{"formula": "SnSi2Ge3(100) surface", "sg": "I-4m2, No. 119", "case": "H-terminated 4.1 Å slab", "xc": "DFT-PBEsol", "ionisation energy [eV]": 4.67}
{"formula": "GaAuTe2(11-20) surface", "sg": "P3m1, No. 156", "case": "6.6 Å thin film", "xc": "DFT (LDA)", "calculated minimum direct band gap [eV]": 0.405}
{"formula": "NiLa2S4(100) surface", "sg": "I4/mmm, No. 139", "case": "4.7 Å thin film", "xc": "PW91", "N(E) within ~0.2 eV of E_F [states/eV per atom]": 0.723, "DOS spin polarization near E_F [%]": -29.12, "maximum local spin moment [μB]": 0.673}
{"formula": "BiCsF4", "sg": "R-3m, No. 166", "xc": "DFT-PBEsol", "largest normal-mode wavenumber at the simulation cell's Brillouin-zone center [cm⁻¹]": 421.1}
{"formula": "In3AlAs4", "sg": "Cm", "case": "(010) surface, 10.5 Å film", "xc": "DFT-PBEsol", "ionisation energy [eV]": 4.99}
{"formula": "ordered Mg0.5Cd0.5S0.5Se0.5(11-20) surface", "sg": "P3m1, No. 156", "case": "8.4 Å thin film", "xc": "DFT (LDA)", "ionisation energy [eV]": 6.28}
{"formula": "aluminium nitride", "case": "neutral nitrogen-on-aluminum antisite, periodic cell with 36 atoms", "xc": "DFT-PBEsol", "average outward displacement of the defect's nearest neighbors [Å]": 0.031, "maximum host-atom displacement [Å]": 0.202}
{"formula": "MoZrTe8", "sg": "P422, No. 89", "xc": "SCAN", "N(E) within ~0.4 eV of E_F [states/eV per atom]": 0.306}
{"formula": "chalcopyrite ZnGeAs2", "sg": "I-42d", "xc": "DFT-PBEsol", "largest normal-mode wavenumber at the simulation cell's Brillouin-zone center [cm⁻¹]": 271.4}
{"formula": "ordered W0.5Mo0.5Te0.5Se1.5", "sg": "P1, No. 1", "case": "substitutional antimony impurity at the selenium site (site 3 of 6), substitution level 1/12", "xc": "r2SCAN+rVV10", "calculated maximum gap around the Fermi energy [eV]": 0.923, "calculated energy gap between occupied and unoccupied states [eV]": 0.000}
{"formula": "ZnCrTe2", "sg": "R-3m, No. 166", "xc": "DFT-PBEsol", "remark": "not the ground state", "N(E) within ~0.2 eV of E_F [states/eV per atom]": 0.448, "average band velocity magnitude at E_F [10⁵ m/s]": 4.376, "DOS spin polarization near E_F [%]": 7.34, "maximum local spin moment [μB]": 2.993}
{"formula": "NiCo3Si8", "sg": "Cmmm, No. 65", "case": "neutral cobalt monovacancy (site 1 of 2), periodic cell with 24 atoms", "xc": "DFT-r2SCAN", "N(E) within ~0.4 eV of E_F [states/eV per atom]": 0.242}
{"formula": "MoTiGe2Si2(100) surface", "sg": "C2, No. 5", "case": "6.3 Å thin film", "xc": "vdW-DF-cx", "vacuum work function [eV]": 4.31}
{"formula": "LaOH", "sg": "P4/nmm, No. 129", "case": "substitutional nitrogen impurity at the oxygen site, 12.5% N substitution", "xc": "DFT-PBE", "lattice parameter a [Å]": 8.122, "unit-cell edge length c [Å]": 5.701, "average distance from the dopant site to its 4 nearest neighbors [Å]": 2.461, "relative change in volume per atom [%]": 0.686}
{"formula": "NbHf2N3(001) surface", "sg": "Immm, No. 71", "case": "14.2 Å thin film", "xc": "DFT-PBEsol", "nearest-neighbor distance averaged over all atoms [Å]": 2.191, "distance between the top and bottom atomic planes of the slab [Å]": 12.57, "shortest interatomic distance [Å]": 2.142}
{"formula": "ordered Cd0.2Zn0.8S0.8Te0.2", "sg": "R3m, No. 160", "xc": "DFT-PBE", "V/N [Å3/atom]": 23.1}